Computed values

CoNi$_3$B$_4$ (Amm2) by r2SCAN → density ρ 7.39 g/cm3, ΔE vs. competing phases 5 meV/atom, cohesive energy per atom 5.68 eV/atom, total DOS at the Fermi energy 0.33 per eV per atom
TiSnO$_3$ (R-3c) by r2SCAN → formation energy from the elements -2.4 eV/atom
MoSi2-type HfPd$_2$, (1 0 1) face by r2SCAN → WF 4.4 eV
KLiBi$_2$O$_6$ (P-31m) by HSE06+D3 → net magnetic moment μ 0.0 Bohr magnetons per atom